crystal	case	method	remark	result
aqueous oxidation of the Ge-Si bond of Ge(OH)2-Si on an edge of a ten-atom cage cut from silicon and capped with H, as on a (100) face, with Si elsewhere (a cluster model of SiGe) by peracetic acid	reactants plus 3 explicit H2O, etchant conc. 1 M, multistep oxidative route	ωB97M-V/SMD//B3LYP-D4	this method missed its lab check	relative electronic energy of the pre-reactive complex (separated reactants set to zero) -52.8 kJ mol⁻¹; electronic energy of transition state 1 (silicon–oxygen bond formation) referenced to the infinitely separated reactants 36.0 kJ mol⁻¹; bond-intact intermediate electronic energy relative to separated reactants 3.9 kJ mol⁻¹; electronic energy of the second transition state relative to the separated reactants (Ge-O forms, Ge-Si breaks and O-O breaks) 13.4 kJ/mol; electronic energy change from the isolated reactants to the product complex -493.8 kJ mol⁻¹
reaction ScCp3* → Sc(cyclo[CCHCHCHCH])Cp2* + H* on Al/Sc-terminated Al3Sc(111) precovered with 6.9 CH3 per nm²	slab cell with a surface area of 2.03 nm²	harmonic transition-state theory on r2SCAN+rVV10//rev-vdW-DF2	the same calculation in rev-vdW-DF2 missed its lab check on clean surfaces' barriers; the surface itself rearranges; the layer rearranges into a higher form than its reference, and a lower one may exist; may be too fast, as any rise to the separated fragments isn't counted	log10 of the forward rate constant in s⁻¹ at 200 °C -0.4; log10 of the forward rate constant in s⁻¹ at 300 °C 1.7; log10 of the forward rate constant in s⁻¹ at 400 °C 3.2; decadic logarithm of the reactive sticking coefficient at 300 °C in the absence of blocking by the layer -10.6
B-tantalum pentoxide	B<sub>O</sub>, Wyckoff position 8f, coordinated by 2 Ta at 1.92 Å on average, all Δμ = 0	rev-vdW-DF2 with HSE06 band edges	an unsure finite-size correction; not checked against measurements	defect formation enthalpy with the Fermi energy at midgap 0.74 eV; preferred defect charge q with the electron chemical potential at mid-gap 5 e
fluorinated rutile SnO<sub>2</sub>(110) surface with F coverage of 9.3 nm⁻²	reaction Sn(dmae)* + 3 F* → Sn vacancy + SnF3(dmae)(g) (dmae = 2-dimethylaminoethoxide) at a top Sn atom (originally bonded to 5 O and 1 F), 1.29 nm² slab cell	r2SCAN+rVV10	not checked against measurements; a ligand is more a radical than an anion; a state may be metastable; its electronic state is in doubt; sensitive to the slab's thickness	energy to desorb the etch product 5.77 eV
amorphous phase of In-Ga-Zn-O with 3:2:1 cation stoichiometry	In atom (neighbours O at 2.16, 2.20, 2.23, 2.27 and 2.29 Å; H at 1.84 Å; nearest metal Ga at 3.13 Å; 1.84 Å from the defect) at interstitial H (charge -1; as H on metal; nearest metals In at 1.8 Å, In at 1.9 Å, Ga at 2.9 Å, Ga at 3.0 Å and Ga at 3.1 Å)	r2SCAN ΔSCF	not checked against measurements; a learned potential made the glass; usually not the lowest form at this charge; includes a lasting rearrangement of the glass; without the cell's charged background, about 0.2 eV higher per unit of positive charge	core-electron binding energy shift ΔCEBE of In 3d from the In mean in the defect-free film 0.25 eV
the reaction CH2C* + O* → CHC* + OH* on Ir(100)	-	RPBE//rev-vdW-DF2	not checked against measurements	surface reaction energy ΔE, each adsorbate in its own cell -0.30 eV
surface reaction HCOOH* → HCO* + OH* on Mo(110) precovered with 2.3 (Cp)/nm²	slab cell with a surface area of 1.75 nm²	harmonic transition-state theory on r2SCAN+rVV10//rev-vdW-DF2	the same calculation in rev-vdW-DF2 missed its lab check on clean surfaces' barriers	log10 of the forward rate constant in s⁻¹ at 200 °C 11.4; log10 of the forward rate constant in s⁻¹ at 300 °C 11.7; log10 of the forward rate constant in s⁻¹ at 400 °C 12.0; log10 of the reverse rate constant in s⁻¹ at 300 °C, per site at unit coverages -1.8
adsorbate-free Co(0001)	Cl atom (bonded to 3 Co of the surface) of the adsorbed product of the step WCl5 → WCl4* + Cl*, adsorbed at an areal density of 1.19/nm²	PBEsol ΔSCF on r2SCAN+rVV10 geometries	not checked against measurements; the program warned about the relaxation's electronic state; the product may have lower forms	Cl 2p3/2 BE shift (after adding the work function of the surface without adsorbates, reference: Cl attached to H in HCl vapor) -3.63 eV